DFT results

## product complex for the gas-phase protonolysis reaction WOF₄ + HCl → WOClF₃ + HF, total electron spin 0
r2SCAN-D4//ωB97X-D3(BJ) results
remark: not checked against measurements
ΔH_298 with respect to the isolated reactants: -8.1 kJ mol⁻¹

## gaseous MoCl4(thf)2, thf: tetrahydrofuran
ωB97M(2)//PBE0-D3(BJ) results
E(BS singlet) − E(triplet): 25.9 kJ mol⁻¹

## alpha-quartz SiO₂, chromium-for-silicon substitution (Cr_Si), N↑ − N↓ equivalent to 1 μB at q = +1 and 2 μB at q = 0
DD-r2SCAN results
mass-weighted lattice relaxation ΔQ between the +1 and 0 charge states: 1.56 amu^½ Å
maximum atomic displacement between charge states +1 and 0: 0.11 Å

## Al–O bond rupture upon HF₂⁻ attack on the Al-silicate model compound Al(OH)₂(H₂O)-OSi(OH)₃ in aqueous media, 3 additional explicit water molecules, 1 M etchant, pathway in which the metal first binds the incoming group
ωB97M-V/SMD//B3LYP-D4 results
remark: this method missed its lab check; the metal has fewer neighbors than in many solids, so may react far more easily than its film; the metal may hold too few waters; ωB97M-V's barriers on metals are below measured ones; forms with a further bridge, which can be much lower, were left out
gas-phase electronic component of the free-energy barrier at 25 °C: 141.3 kJ mol⁻¹
continuum solvation contribution to the Gibbs energy of activation at 25 °C: -73.4 kJ mol⁻¹
zero-point component ΔE_ZPE of the Gibbs activation energy at 25 °C: -11.9 kJ mol⁻¹
thermal enthalpy term ΔH‡_therm of the Gibbs energy of activation at 25 °C: -4.3 kJ mol⁻¹
entropy term (-TΔS) of the free energy barrier at 25 °C: 8.0 kJ mol⁻¹